Computed values

As1 In4 P2 Sb1 (P-4m2, #115), Si at the Sb position (Si_Sb), on 1 of 4 sublattice sites; HSE06 (remark: doubtful); net spin magnetization integrated over the cell: 1 μB; largest local magnetic moment (spin contribution): 0.156 μB
Bi1 C4 Y8 (C2/m, #12); PBEsol; θD^el: 278.9 K
Al4 As4 In1 P1(010) slab (Cm, #8), slab thickness = 4.0 Å; HSE06; mean NN distance: 2.378 angstrom; distance between the top and bottom atomic planes of the slab: 2.686 angstrom; smallest interatomic separation: 2.287 angstrom
Ni1 O1 S2 Sr1 (Cmcm, #63); LDA (remark: doubtful: it includes the strain energy of another functional's geometry); alloy formation enthalpy from the P63/mmc parent compounds SrNiO3 and SrNiS3: -5.513 meV/atom
Pd1 Ta5 (Cmmm, #65); SCAN; density of states N(E) averaged over approximately EF ± 0.4 eV: 0.860 states/eV per atom
S1 Se5 Sn6(010) slab (C2/m, #12), slab thickness = 12.6 Å; r2SCAN; specific surface energy: 0.14 J m⁻²
Co1 Cu3 Y4 (Pmm2, #25), Ni at the Co position (Ni_Co), on 1 of 4 sublattice sites; PET-OMat-S (machine-learned potential); energy of substitution: -0.61 eV
Cu1 Mo1(110) slab (P4/mmm, #123), slab thickness = 5.4 Å; HISS; electron work function: 3.95 eV
Mg1 O1 (Fm-3m, #225), Ga at the Mg position (Ga_Mg), on 1 of 16 sublattice sites; optB86b-vdW+SOC (remark: doubtful: the moment doesn't fit the electron count, so bands are partly filled on this k-mesh); net spin magnetization integrated over the cell: 0.594 μB; largest local magnetic moment (spin contribution): 0.236 μB; highest atom-resolved orbital moment mL in absolute value: 0.000 μB
Ga1 Ni1 V4(100) slab (Cmmm, #65), slab thickness = 7.8 Å; HISS+SOC; calculated band gap: 0.00 eV
C1 Mo5 N7 Nb3 (Pm, #6), neutral vacancy on the Mo sublattice (V_Mo) (site 1 of 5), 32 atoms per supercell; r2SCAN; density of states N(E) averaged over approximately EF ± 0.4 eV: 0.378 states/eV per atom
Hf5Mo5Ge6 (P321), neutral Mo vacancy (13-fold site), 32-atom cell; r2SCAN; average displacement of first-nearest-neighbor atoms away from the defect site: -0.008 angstrom; displacement d_max of the most displaced host atom: 0.137 angstrom
Mg2 Ni3 O8 (C2/m, #12), S at the O position (S_O) (next to 1 Mg and 2 Ni), on 1 of 16 sublattice sites; r2SCAN (remark: doubtful); net spin magnetization integrated over the cell: 0.000 μB
Hf1 Mg1 Zn1(100) slab (P4/nmm, #129), slab thickness = 8.0 Å; BEEF-vdW; electron work function: 3.77 eV
Au1 Bi1 Pd14 (P4/mmm, #123), neutral vacancy on the Pd sublattice (V_Pd) (site 2 of 5), 32-atom host supercell, chemical potentials taken from the elemental phases; r2SCAN; ΔEf: 1.40 eV
CsNaPtAs2 (C2/c), neutral Na vacancy, 30-atom cell; r2SCAN; average displacement of first-nearest-neighbor atoms away from the defect site: 0.009 angstrom; displacement d_max of the most displaced host atom: 0.250 angstrom